formula & case & theory & remark & thermochemical threshold energy at 0 K [eV] \\
\hline
gas-phase dissociative ionization e⁻ + Zr(NMe2)(OH)2 → Zr(OH)2 + NMe2⁺ (rearranged) + 2 e⁻ & - & r2SCAN-D4//ωB97X-D3(BJ) & not checked against measurements; a ground state's spin is unsure & 9.86 \\
gas-phase dissociative ionization e⁻ + Ti(NMe2)2 → Ti(NMe2) + NMe2⁺ (rearranged) + 2 e⁻ & - & B2GP-PLYP-D3(BJ)//ωB97X-D3(BJ) & not checked against measurements; a ground state's spin is unsure & 9.35 \\
gas-phase ion-pair formation e⁻ + MgCp(vinyl) → MgCp⁺ + C2H3⁻ + e⁻ & - & CCSD(T)//ωB97X-D3(BJ) & not checked against measurements & 9.03 \\
gas-phase dissociative electron attachment e⁻ + Al(OH)(Me-amd)2 → Al(Me-amd)2 + OH⁻ & Me-amd: N,N'-dimethylacetamidinato & ωB97M-V//ωB97X-D3(BJ) & not checked against measurements & 4.08 \\
the gas-phase dissociative ionization e⁻ + Cr(C2H4)(CO)5 → Cr(CO)5 + C2H4⁺ + 2 e⁻ & - & PBE0-D3(BJ)//ωB97X-D3(BJ) & not checked against measurements & 11.38 \\
the gas-phase dissociative electron attachment e⁻ + AsMe2(SiMe3) → AsMe(SiMe3) + CH3⁻ & - & PBE0-D3(BJ)//ωB97X-D3(BJ) & not checked against measurements & 2.70 \\
gas-phase dissociative electron attachment e⁻ + GeCpMe3 → GeCpMe2⁻ + CH3 & - & r2SCAN-D4//ωB97X-D3(BJ) & not checked against measurements & 1.43 \\
gas-phase dissociative ionization e⁻ + Rh(CO)(PMe3) → Rh(CO) + PMe3⁺ + 2 e⁻ & - & CCSD(T)//ωB97X-D3(BJ) & not checked against measurements & 9.75 \\